Relaxed structures from a DFT study of As on P's site at the P core of the 90° Shockley partial in InP (F-43m)

They can include metastable forms and reference structures, such as a clean host or a free molecule. Learned potentials proposed many of the starting structures, and made any amorphous part.

The defect in the dipole's cell (AsIn288P287, charge -2), relaxed in r2SCAN:
576
Lattice="20.4103 -20.5032 0.021 22.9027 20.5032 -0.0398 0 0 16.707" pbc="T T T"
P 21.133 -7.284 0.003
P 28.29 -7.282 0.004
In 30.693 -6.459 0.021
In 8.961 -6.371 0.006
In 23.542 -6.412 0.003
P 23.679 -3.855 0.006
P 30.749 -3.923 0.032
P 37.663 -3.895 0.002
P 8.864 -3.815 0.006
In 18.939 -3.002 -0.001
In 26.085 -2.975 0.005
P 19.363 -0.468 -0.006
P 26.415 -0.428 0.009
In 8.194 0.406 0.026
In 28.823 0.451 -0.004
P 22.067 2.978 -0.004
P 29.296 2.985 0.017
In 17.382 3.887 -0.003
In 24.485 3.854 0.003
P 17.448 6.428 0.001
P 24.601 6.413 -0.006
P 31.85 6.375 0.029
In 34.296 7.201 -0.023
In 19.838 7.272 -0.007
In 27.02 7.271 0.003
P 12.65 9.788 -0.021
P 19.85 9.821 -0.009
P 27.056 9.833 -0.014
In 15.053 10.604 0.03
In 22.243 10.69 -0.021
In 29.476 10.688 -0.004
P 29.448 13.251 -0.028
In 17.375 14.063 -0.012
P 3.543 -0.441 0.053
In 31.784 3.795 0.094
P 15.02 13.136 0.085
In 33.102 -2.991 0.157
In 14.55 0.586 0.199
P 33.583 -0.531 0.304
In 12.059 0.593 1.463
P 12.764 -3.728 1.924
In 40.781 0.403 1.933
P 17.586 -17.537 2.05
In 12.681 -6.309 2.022
P 11.423 3.036 2.012
In 6.755 3.899 2.025
In 13.786 3.938 2.046
In 9.068 7.289 2.027
In 20.971 14.095 2.047
P 20.839 16.646 2.011
In 23.22 17.515 2.017
P 22.817 20.057 1.992
In 19.996 -16.674 2.069
P 19.897 -14.114 2.077
P 27.085 -14.058 2.062
In 15.009 -13.298 2.086
In 22.303 -13.255 2.082
P 15.033 -10.71 2.083
P 22.281 -10.697 2.084
P 29.457 -10.675 2.075
In 31.871 -9.886 2.085
In 10.222 -9.779 2.1
In 17.458 -9.843 2.088
In 24.68 -9.827 2.088
P 31.862 -7.355 2.089
P 17.519 -7.274 2.096
P 24.72 -7.274 2.09
P 10.241 -7.187 2.091
In 19.946 -6.419 2.094
In 27.122 -6.423 2.09
P 20.097 -3.86 2.106
P 27.215 -3.871 2.091
P 5.235 -3.813 2.09
In 22.522 -2.982 2.099
In 29.61 -3.02 2.095
In 36.538 -2.957 2.116
In 7.657 -2.914 2.13
In 15.292 -2.94 2.059
P 15.911 -0.452 2.12
P 29.936 -0.483 2.062
P 22.871 -0.435 2.11
In 4.793 0.432 2.115
In 18.288 0.408 2.116
In 25.284 0.457 2.102
P 4.393 2.978 2.059
P 18.509 2.964 2.085
P 25.674 2.998 2.101
In 35.515 3.647 2.078
In 20.902 3.839 2.093
In 28.128 3.85 2.119
P 35.498 6.274 2.059
P 21.011 6.397 2.082
P 28.228 6.416 2.098
P 13.841 6.471 2.079
In 16.251 7.247 2.091
In 30.67 7.244 2.13
In 23.41 7.274 2.084
P 16.258 9.786 2.108
P 23.444 9.834 2.071
P 30.705 9.828 2.086
In 18.641 10.663 2.074
In 25.851 10.701 2.073
P 18.594 13.21 2.062
P 25.82 13.262 2.055
In 28.234 14.131 2.062
In 34.228 -6.453 2.17
P 35.975 -0.507 2.155
P 7.248 -0.375 2.244
P 33.003 2.843 2.179
P 34.187 -3.922 2.266
In 32.383 0.3 2.353
P 12.322 -0.424 3.853
In 37.408 0.406 3.97
P 13.868 -7.194 4.145
In 11.653 -2.89 4.082
P 3.538 -0.441 4.149
P 39.82 -0.444 4.122
In 1.121 0.428 4.105
In 28.838 0.424 4.125
P 36.891 2.949 4.14
P 14.919 2.965 4.12
P 7.874 3.109 4.137
In 39.291 3.842 4.113
In 10.265 3.944 4.11
P 10.259 6.485 4.118
In 34.31 7.216 4.143
P 22.184 13.235 4.133
P 29.515 13.322 4.145
In 24.581 14.101 4.136
P 24.449 16.654 4.111
In 19.679 17.511 4.121
P 21.215 -17.522 4.157
In 23.616 -16.665 4.168
P 16.29 -14.099 4.166
P 23.505 -14.109 4.17
In 18.703 -13.247 4.169
In 25.899 -13.25 4.167
P 11.424 -10.692 4.182
P 18.685 -10.687 4.172
P 25.86 -10.698 4.173
In 28.259 -9.865 4.168
In 13.837 -9.782 4.161
In 21.097 -9.833 4.174
P 21.151 -7.275 4.178
P 28.261 -7.326 4.177
In 30.674 -6.573 4.177
In 16.319 -6.377 4.182
In 23.556 -6.403 4.179
In 9.04 -6.24 4.181
P 30.664 -4.057 4.155
P 37.742 -3.914 4.153
P 16.44 -3.813 4.194
P 23.696 -3.848 4.185
P 9.076 -3.633 4.189
In 3.945 -2.983 4.162
In 18.909 -2.98 4.194
In 26.104 -2.981 4.183
P 26.438 -0.435 4.189
In 14.718 0.392 4.194
In 21.768 0.431 4.236
P 22.077 2.981 4.186
P 29.348 2.953 4.202
In 17.312 3.812 4.163
In 24.492 3.862 4.189
P 31.881 6.324 4.218
P 17.415 6.368 4.173
P 24.612 6.425 4.175
In 19.807 7.241 4.164
In 12.658 7.294 4.167
In 27.03 7.293 4.179
P 12.648 9.831 4.172
P 19.837 9.794 4.155
P 27.081 9.862 4.161
In 15.055 10.634 4.183
In 22.227 10.679 4.153
In 29.505 10.741 4.163
P 15.034 13.171 4.201
In 17.409 14.051 4.157
P 19.345 -0.446 4.261
In 31.866 3.721 4.28
In 32.975 -3.109 4.365
In 8.367 0.592 4.372
P 32.305 -0.626 4.972
In 10.848 0.589 5.648
P 30.284 -0.609 5.978
P 36.29 -0.478 6.066
P 15.062 -10.658 6.248
P 5.21 -3.835 6.245
In 29.642 -3.094 6.232
In 36.56 -3.029 6.215
In 40.974 0.454 6.186
P 4.375 2.986 6.247
P 11.429 3.039 6.174
In 35.679 3.834 6.241
In 13.819 3.857 6.223
P 13.834 6.414 6.239
P 35.566 6.402 6.238
In 9.069 7.286 6.219
P 23.435 9.833 6.243
In 18.646 10.634 6.244
In 25.843 10.697 6.241
P 18.619 13.178 6.225
P 25.808 13.254 6.226
In 20.993 14.082 6.229
In 28.221 14.116 6.223
P 20.885 16.634 6.205
In 23.26 17.518 6.215
P 22.969 20.072 6.215
P 17.624 -17.51 6.251
In 20.031 -16.653 6.258
P 19.916 -14.095 6.262
P 27.083 -14.061 6.271
In 15.078 -13.228 6.254
In 22.322 -13.244 6.263
P 22.293 -10.685 6.265
P 29.459 -10.671 6.261
In 31.865 -9.858 6.286
In 10.222 -9.772 6.265
In 17.489 -9.818 6.26
In 24.691 -9.818 6.259
P 17.545 -7.257 6.256
P 24.732 -7.264 6.268
P 31.864 -7.319 6.293
P 10.238 -7.182 6.267
In 34.265 -6.516 6.314
In 19.971 -6.406 6.268
In 27.137 -6.427 6.269
In 12.679 -6.307 6.257
P 20.13 -3.851 6.269
P 27.237 -3.875 6.274
P 12.748 -3.722 6.266
In 22.558 -2.975 6.285
In 7.622 -2.919 6.252
In 15.255 -2.922 6.303
P 6.996 -0.431 6.3
P 22.98 -0.437 6.301
In 4.624 0.427 6.277
In 18.108 0.421 6.328
In 25.404 0.455 6.318
P 18.477 2.964 6.261
P 25.695 3.006 6.278
In 20.879 3.837 6.26
In 6.75 3.891 6.251
In 28.142 3.85 6.264
P 20.997 6.396 6.255
P 28.235 6.417 6.266
In 16.233 7.234 6.254
In 23.396 7.275 6.253
In 30.673 7.259 6.274
P 16.252 9.778 6.258
P 30.705 9.839 6.251
P 34.236 -3.977 6.377
P 15.65 -0.384 6.423
P 33.255 2.921 6.369
In 33.967 0.432 6.602
P 10.573 -0.438 8.023
In 37.444 0.399 8.12
In 25.901 -13.19 8.346
In 13.852 -9.802 8.343
In 28.29 -9.8 8.346
P 13.905 -7.231 8.322
In 16.347 -6.4 8.349
P 37.753 -3.958 8.276
P 16.498 -3.846 8.348
In 11.277 -2.905 8.255
P 39.829 -0.455 8.266
P 26.748 -0.421 8.318
In 29.29 0.42 8.304
P 36.902 2.931 8.326
P 7.928 2.985 8.318
P 29.421 2.98 8.324
P 14.997 3.099 8.335
In 10.288 3.897 8.274
In 17.372 3.893 8.35
In 24.479 3.871 8.348
In 39.307 3.851 8.311
P 10.252 6.445 8.302
P 17.441 6.434 8.347
P 24.594 6.427 8.345
In 12.653 7.258 8.326
In 19.833 7.273 8.345
In 27.014 7.28 8.342
In 34.318 7.252 8.325
P 12.648 9.8 8.342
P 19.851 9.819 8.339
P 27.052 9.841 8.334
In 15.059 10.595 8.349
In 22.243 10.69 8.336
In 29.473 10.697 8.334
P 22.201 13.243 8.324
P 29.444 13.259 8.32
In 17.424 14.004 8.307
In 24.6 14.106 8.322
P 24.483 16.659 8.308
In 19.684 17.489 8.288
P 21.225 -17.515 8.357
In 23.619 -16.651 8.359
P 16.291 -14.088 8.35
P 23.518 -14.09 8.355
In 18.709 -13.237 8.353
P 11.425 -10.664 8.361
P 18.691 -10.673 8.353
P 25.886 -10.641 8.351
In 21.107 -9.818 8.355
P 21.166 -7.257 8.36
P 28.328 -7.247 8.36
In 8.958 -6.366 8.358
In 23.579 -6.387 8.362
In 30.732 -6.408 8.377
P 8.858 -3.81 8.359
P 23.752 -3.826 8.368
P 30.814 -3.841 8.371
In 3.986 -2.977 8.354
In 18.946 -2.992 8.36
In 26.174 -2.946 8.373
P 19.371 -0.457 8.356
P 3.587 -0.436 8.426
In 1.177 0.439 8.375
In 8.182 0.407 8.379
In 21.777 0.438 8.354
P 22.064 2.989 8.35
In 31.904 3.78 8.399
P 31.894 6.366 8.357
P 15.044 13.131 8.366
In 33.24 -3.107 8.538
In 14.537 0.587 8.553
P 34.065 -0.645 9.027
In 12.049 0.592 9.816
P 36.085 -0.692 9.98
P 12.761 -3.722 10.277
P 17.621 -17.512 10.442
In 20.029 -16.649 10.447
P 19.915 -14.092 10.443
P 27.085 -14.051 10.42
In 15.04 -13.263 10.439
In 22.321 -13.235 10.443
P 15.048 -10.683 10.438
P 22.303 -10.676 10.442
P 29.452 -10.667 10.434
In 31.858 -9.875 10.448
In 17.475 -9.825 10.443
In 24.703 -9.802 10.445
P 10.24 -7.176 10.445
P 24.761 -7.245 10.448
In 19.964 -6.405 10.447
In 12.682 -6.302 10.378
In 36.582 -3.196 10.379
In 22.557 -2.965 10.444
In 15.288 -2.935 10.412
P 22.976 -0.424 10.425
In 25.434 0.444 10.375
In 40.886 0.444 10.389
P 4.395 2.982 10.423
P 11.419 3.036 10.364
P 18.504 2.975 10.437
P 25.7 3 10.415
In 35.574 3.743 10.404
In 28.149 3.841 10.409
In 6.756 3.904 10.383
In 13.782 3.936 10.399
In 20.896 3.852 10.443
P 35.522 6.337 10.406
P 21.004 6.408 10.439
P 28.237 6.41 10.416
P 13.84 6.469 10.43
In 16.249 7.247 10.439
In 9.067 7.294 10.385
In 23.405 7.281 10.437
In 30.668 7.266 10.434
P 16.255 9.787 10.445
P 23.44 9.839 10.43
P 30.704 9.844 10.42
In 18.646 10.642 10.428
In 25.85 10.702 10.426
P 18.607 13.187 10.412
P 25.82 13.262 10.417
In 20.984 14.079 10.411
In 28.235 14.13 10.419
P 20.863 16.632 10.39
In 23.243 17.51 10.391
P 22.88 20.057 10.393
In 10.222 -9.765 10.456
P 17.535 -7.258 10.451
P 31.851 -7.335 10.462
In 34.272 -6.622 10.501
In 27.167 -6.382 10.451
P 5.236 -3.814 10.456
P 20.126 -3.845 10.455
P 27.323 -3.822 10.461
In 29.739 -2.967 10.49
In 7.658 -2.914 10.49
P 15.904 -0.447 10.47
P 30.3 -0.435 10.519
In 4.804 0.437 10.498
In 18.276 0.419 10.464
P 34.256 -4.109 10.601
P 7.256 -0.375 10.607
P 33.063 2.98 10.561
In 32.759 0.46 10.877
P 12.321 -0.423 12.206
In 37.115 0.363 12.236
In 11.653 -2.889 12.438
P 39.598 -0.457 12.384
P 21.228 -17.519 12.533
In 23.626 -16.655 12.534
P 16.259 -14.13 12.525
P 23.512 -14.098 12.531
In 18.679 -13.264 12.529
In 25.907 -13.231 12.525
P 11.424 -10.686 12.536
P 18.678 -10.7 12.527
P 25.878 -10.674 12.53
In 13.837 -9.781 12.521
In 21.093 -9.836 12.529
In 28.276 -9.823 12.528
P 21.158 -7.276 12.529
P 28.303 -7.273 12.542
P 13.869 -7.193 12.499
In 16.32 -6.376 12.534
In 23.566 -6.395 12.53
In 9.04 -6.241 12.539
P 37.734 -3.959 12.502
P 16.442 -3.812 12.542
P 23.725 -3.84 12.528
P 9.078 -3.634 12.547
In 3.945 -2.987 12.531
In 18.911 -2.976 12.532
In 26.139 -2.963 12.535
P 3.537 -0.445 12.529
P 26.514 -0.419 12.502
In 1.122 0.43 12.521
In 14.716 0.394 12.547
In 21.788 0.43 12.529
In 28.931 0.471 12.49
P 36.814 2.908 12.481
P 14.921 2.967 12.473
P 22.085 2.982 12.52
P 29.311 3.009 12.528
P 7.876 3.105 12.492
In 17.311 3.821 12.518
In 39.248 3.806 12.481
In 10.266 3.94 12.464
In 24.504 3.856 12.512
P 17.412 6.378 12.529
P 24.617 6.419 12.515
P 31.854 6.412 12.544
P 10.257 6.48 12.471
In 19.805 7.246 12.527
In 34.304 7.225 12.505
In 12.655 7.284 12.519
In 27.038 7.282 12.512
P 12.646 9.819 12.521
P 19.83 9.802 12.525
P 27.084 9.853 12.507
In 15.064 10.585 12.547
In 22.225 10.677 12.518
In 29.506 10.736 12.511
P 22.178 13.233 12.508
P 29.517 13.317 12.499
In 17.414 14.002 12.508
In 24.579 14.096 12.502
P 24.446 16.65 12.49
In 19.652 17.507 12.465
In 30.709 -6.464 12.56
P 30.776 -3.913 12.589
P 19.359 -0.443 12.588
In 31.776 3.848 12.621
P 15.044 13.112 12.579
In 33.196 -3.232 12.733
In 8.374 0.59 12.734
As 33.771 -0.674 13.156
In 10.854 0.589 14.006
P 35.926 -0.636 14.218
In 40.743 0.401 14.538
P 11.434 3.039 14.528
P 17.581 -17.538 14.604
In 19.995 -16.676 14.613
P 19.892 -14.115 14.618
P 27.08 -14.065 14.625
In 15.003 -13.302 14.611
In 22.301 -13.254 14.618
P 15.031 -10.714 14.6
P 22.283 -10.694 14.619
P 29.447 -10.684 14.614
In 17.458 -9.852 14.612
In 31.85 -9.883 14.631
In 10.223 -9.778 14.626
In 24.683 -9.817 14.613
P 31.844 -7.352 14.647
P 17.528 -7.285 14.606
P 24.73 -7.262 14.622
P 10.24 -7.187 14.623
In 19.953 -6.424 14.614
In 27.133 -6.403 14.627
In 12.68 -6.31 14.612
P 20.111 -3.867 14.609
P 5.214 -3.845 14.605
P 27.249 -3.85 14.633
P 12.752 -3.725 14.619
In 36.504 -3.136 14.568
In 22.537 -2.988 14.611
In 7.624 -2.923 14.61
P 22.936 -0.447 14.612
P 29.945 -0.447 14.617
In 4.634 0.424 14.643
In 25.343 0.456 14.593
P 4.383 2.982 14.605
P 18.485 2.964 14.609
P 25.674 3.003 14.615
In 35.451 3.659 14.589
In 20.892 3.83 14.606
In 6.754 3.889 14.606
In 13.824 3.855 14.577
In 28.112 3.865 14.628
P 35.487 6.278 14.582
P 13.837 6.41 14.591
P 21.004 6.391 14.609
P 28.224 6.428 14.615
In 16.236 7.233 14.621
In 9.064 7.276 14.571
In 23.408 7.261 14.605
In 30.656 7.277 14.641
P 16.249 9.777 14.642
P 23.439 9.822 14.599
P 30.7 9.851 14.609
In 18.636 10.651 14.615
In 25.849 10.682 14.595
P 18.589 13.2 14.617
P 25.811 13.241 14.583
In 20.966 14.097 14.591
In 28.224 14.105 14.581
P 20.832 16.653 14.573
In 23.216 17.525 14.571
P 22.81 20.07 14.551
In 34.258 -6.614 14.706
In 29.65 -2.991 14.669
In 15.258 -2.922 14.653
P 7.003 -0.435 14.661
In 18.122 0.419 14.665
P 32.94 2.894 14.696
P 34.213 -4.112 14.837
P 15.659 -0.384 14.771
In 32.32 0.374 15.069
P 10.584 -0.44 16.379
In 11.282 -2.909 16.609
P 39.487 -0.453 16.578
P 36.767 2.877 16.648
In 39.202 3.776 16.645
In 10.293 3.895 16.627
P 24.467 16.659 16.648
In 19.599 17.531 16.646
P 21.214 -17.528 16.695
In 23.607 -16.662 16.706
P 16.238 -14.149 16.699
P 23.505 -14.104 16.704
In 18.658 -13.277 16.703
In 25.887 -13.206 16.697
P 11.416 -10.703 16.714
P 18.661 -10.709 16.705
P 25.866 -10.66 16.703
In 13.838 -9.827 16.694
In 21.077 -9.846 16.706
In 28.27 -9.826 16.7
P 13.899 -7.251 16.674
In 16.338 -6.414 16.699
P 16.491 -3.858 16.698
In 3.971 -2.978 16.698
In 36.876 0.291 16.658
In 1.114 0.419 16.684
In 21.767 0.429 16.692
P 7.934 2.981 16.671
P 15.004 3.099 16.69
P 10.254 6.441 16.653
In 12.656 7.25 16.677
P 22.192 13.245 16.672
In 24.592 14.105 16.669
